Calculated properties

With ωB97M(2) with measured sublimation enthalpies and rev-vdW-DF2's formation energy of the solid, we obtain for the reaction NiCl2(g) + SiH3Cl(g) → NiSi(s) + Cl2(g) + H2(g) + HCl(g) (remark: the same calculation in ωB97M-V missed its lab check) a reaction enthalpy at 298 K of 0.50 eV.
With PBEsol (partly with r²SCAN force constants) + T-matrix and Boltzmann transport, we obtain for the Ni$_\text{Mg}$ defect in magnesium oxide (MgO) (+2 charge state, excluding phonon scattering by free carriers) (remark: the same calculation in r2SCAN missed its lab check on dopants that give free carriers; the defect's scattering is probably a little low) a threshold defect concentration (lowering the lattice thermal conductivity at 300 K by 10%) of 4.2e+19 cm⁻³ and a threshold defect concentration (lowering the lattice thermal conductivity at 300 K by 50%) of 7.3e+20 cm⁻³.
With r²SCAN+rVV10 on rescaled rev-vdW-DF2 geometries, we obtain for the Ru(10$\bar{1}$0) slab with a single Mo-for-Ru substitution at 4.6 Å depth (remark: the same calculation in rev-vdW-DF2 missed its lab check on pure metals) a substitution energy (Mo taken from solid Mo, Ru returned to solid Ru) of -0.24 eV.
With ωB97X-D3(BJ), we obtain for the pre-reaction complex of the gas-phase ligand exchange TaF$_5$ + Al(CH$_3$)$_2$Cl → TaClF$_4$ + Al(CH$_3$)$_2$F (singlet spin state) a Al-F distance (bond that the reaction forms) of 1.80 Å and a Al-F Mayer bond order (bond that the reaction forms) of 0.60.
With r²SCAN ΔSCF, we obtain for a metal with a share of the trapped electrons at interstitial H (charge -1; with two electrons trapped on metals) in a-In–Ga–Zn–O with cation ratio In:Ga:Zn = 1:1:2 (remark: not checked against measurements; a learned potential made the glass; without the cell's charged background, about 0.2 eV higher per unit of positive charge; some sites may ionize in a larger cell; some sites include a lasting rearrangement of the glass; most sites are probably less stable than at charge +1) a core-level Zn 2p binding-energy shift (relative to its element's mean in the defect-free film, mean over 8 sites where that is Zn) of 0.06 eV, a core-level Zn 2p binding-energy shift (relative to its element's mean in the defect-free film, lowest of 8 sites where that is Zn) of -0.24 eV and a core-level Zn 2p binding-energy shift (relative to its element's mean in the defect-free film, highest of 8 sites where that is Zn) of 0.31 eV.
With transition-state theory on HSE06-D3(BJ)//r²SCAN+rVV10, we obtain for the etch step (*Si)SiF3 + HCl(g) → *SiH + SiClF3(g) (HCl breaking the last Si-Si back bond; once the site has reacted with 2 F2) on Si(111) with a monolayer of F (one on each outermost Si atom) (1.15 nm² surface cell) (remark: r2SCAN+rVV10 missed its lab check on barriers; a lower path may exist; an adsorbed atom starts beneath the surface; other bonds change too) a log10 of the rate of crossing the barrier in s⁻¹ (from the gas at 1 Torr, per free site, 25 °C) of -25.4, a log10 of the rate of crossing the barrier in s⁻¹ (from the gas at 1 Torr, per free site, 250 °C) of -13.3 and a log10 of the rate of crossing the barrier in s⁻¹ (from the gas at 1 Torr, per free site, 600 °C) of -6.7.
Calculations on the H$_\text{i}$ defect in boron nitride (BN) in F$\bar{4}$3m (+1 charge state, excluding phonon scattering by free carriers) with r²SCAN + T-matrix and Boltzmann transport (remark: this method missed its lab check on dopants that give free carriers; the defect's scattering is probably a little low; rough, as an atom is too loosely held to be harmonic) yield a lattice thermal conductivity at 300 K (1e17 defects/cm³) of 813 W/(m K), a lattice thermal conductivity at 300 K (1e18 defects/cm³) of 802 W/(m K), a lattice thermal conductivity at 300 K (1e19 defects/cm³) of 716 W/(m K), a lattice thermal conductivity at 300 K (1e20 defects/cm³) of 452 W/(m K) and a lattice thermal conductivity at 300 K (1e21 defects/cm³) of 182 W/(m K).
With RPBE//rev-vdW-DF2, we obtain for the surface reaction Ti(NH$_2$)I(ads) + H(ads) → Ti(NH$_2$)(ads) + HI(ads) on N/Ti-terminated TiN(100) (remark: this method puts whole depositions too far uphill) a reaction energy (each species adsorbed separately) of 2.61 eV.
With r²SCAN+rVV10, we obtain for the reaction C4H9S* + H2 → BuSH + H* at a full inhibitor layer of butanethiol (bound by BuSH → C4H9S* + ½ H2; 6.1 per nm²) on clean Cu(111) (1.48 nm² supercell) a H-S distance at the transition state (a bond that the reaction forms) of 1.64 Å, a H-H distance at the transition state (a bond that the reaction breaks) of 1.09 Å, a S-Cu distance at the transition state (a bond that the reaction breaks, shortest of 3) of 2.29 Å, a S-Cu distance at the transition state (a bond that the reaction breaks, longest of 3) of 2.96 Å, a lower bound on the transition state's imaginary frequency of 1047 cm-1 and a zero-point correction to the transition-state energy (relative to the separated reactants) of 0.02 eV.
With HSE06, we obtain for wurtzite AlN with Zn on 12.5% of the cation sites and Ge on 12.5% of the cation sites (stress-free, one quasi-random Al36Zn6Ge6N48 cell, single domain) (remark: not checked against measurements) a piezoelectric constant e33 of 1.23 C/m², a piezoelectric constant e31 of -0.54 C/m², a piezoelectric constant e15 of -0.33 C/m² and a piezoelectric constant e31,f of a clamped film of -0.88 C/m².
Calculations on the reaction Si-O + HCl → Si-Cl + H-O of one molecule with one Si-O bond in Si$_{32}$P$_4$O$_{74}$ model of phosphosilicate glass with one phosphorus atom per eight silicon atoms (for one representative 1.63 Å Si–O bond, attacked Si coordinated by 4 O, leaving O by 2 Si, Si–O–Si angle 156°) with PBE0-D3(BJ) on r²SCAN+rVV10 geometries (remark: barely checked against measurements; the glass is a bond-switching model; probably about 0.2 eV too low, to judge by coupled cluster on molecules; the highest of 3 saddles; a higher saddle may lie on the way) yield a transition-state energy (relative to the free gas and the empty glass) of 1.83 eV and an activation barrier (from the molecule's lowest state beside the bond) of 2.28 eV.
With r²SCAN on r²SCAN+rVV10 geometries, we obtain for reacted NH (turned into NH2 (with H from the slab, on O)) on OH-terminated α-cristobalite SiO$_2$(101) bearing 4.9 single Si–OH groups per square nanometer (adsorbed at an areal density of 0.61/nm²) (remark: other products may be lower) a shift of the vacuum level by the adsorbate (relative to the adsorbate-free surface) of -0.18 eV.
Calculations on the transition state of the gas-phase reaction Hf(CH3)2Cp2 + SiH(OSiH3)3 → HfH(CH3)2Cp + Si(OSiH3)3(cyclo[CHCHCHCHCH]) (singlet path; second reactant: a molecular model of a hydride; surface modeled: silica) with ωB97X-D3(BJ) (remark: another of the model's groups binds in the highest saddle, which may lie too low) yield a magnitude of the imaginary frequency of 107 cm-1, a Hf-O distance (additional bond between the two reactants) of 2.40 Å, a Hf-O Mayer bond order (additional bond between the two reactants) of 0.20, a Hf-Si distance (additional bond between the two reactants) of 3.05 Å, a Hf-Si Mayer bond order (additional bond between the two reactants) of 0.20 and a C-Si distance (additional bond between the two reactants) of 2.65 Å.
Calculations on a Ga atom (bonded to 6 O; 3.98 Å from the defect) at an O vacancy (charge +2; the missing O was bonded to 3 In and 1 Ga; nearest metals In at 2.1 Å, Ga at 2.3 Å, In at 2.5 Å, In at 3.0 Å and Ga at 3.3 Å) in amorphous-phase InGaZnO$_4$ with r2SCAN (remark: such values missed their lab check; a learned potential made the glass; includes a lasting rearrangement of the glass) yield a quadrupole coupling C_Q of ⁷¹Ga of 14.8 MHz and a field-gradient asymmetry η of 0.35.
Calculations on interstitial H in amorphous In-Ga-Zn oxide (In:Ga:Zn = 1:4:1) (174-atom sample no. 1) with HSE06 (relaxed in HSE06) + transition-state theory with r²SCAN prefactors (remark: a learned potential made the glass; the activation energy is too high, to judge by measurements) yield a log10 of the defect's diffusivity in cm²/s (charge +1, at 100 °C) of -17.4, a log10 of the defect's diffusivity in cm²/s (charge +1, at 200 °C) of -14.1, a log10 of the defect's diffusivity in cm²/s (charge +1, at 300 °C) of -11.9 and a log10 of the defect's diffusivity in cm²/s (charge +1, at 400 °C) of -10.5.
Calculations on Li$_5$N$_3$Ni$_3$ in P$\bar{6}$2m (geometry optimized at the r²SCAN level) with LAK yield a product ρλ of resistivity and mean free path (constant mean free path, along a) of 237 ×10⁻¹⁶ Ω m², a product ρλ of resistivity and mean free path (constant mean free path, along c) of 3.97 ×10⁻¹⁶ Ω m² and a product ρλ of resistivity and mean free path (constant mean free path, from the conductivity's mean over directions) of 11.5 ×10⁻¹⁶ Ω m².